| Compound | System | Theory | Result |
|---|---|---|---|
| the gas-phase ligand exchange MoOF4 + BCl3 → MoOClF3 + BCl2F | - | ωB97X-D3(BJ) | Mo–F bond distance (reacting bond, first reactant) 1.84 Å; Mayer bond order of the reacting Mo-F bond in the first reactant 0.90; atomic charge of Mo in the first reactant from Hirshfeld population analysis 1.13 e; B–Cl bond length (reacting bond, second reactant) 1.74 Å; MBO(B–Cl) for the reacting bond in the second reactant 1.33; q(B) (Hirshfeld, second reactant) 0.16 e |
| the product complex of the gas-phase abstraction MoO2F2 + SiCl3 → MoO2F + SiCl3F | doublet | ωB97X-D3(BJ) | Mo-F internuclear distance for the bond broken in going from reactants to products 3.95 Å; Mayer bond order of the reaction's scissile Mo–F bond 0.00; distance between the Si and F atoms that become bonded in the reaction 1.57 Å; Si–F Mayer BO (bond made in the reaction) 1.24 |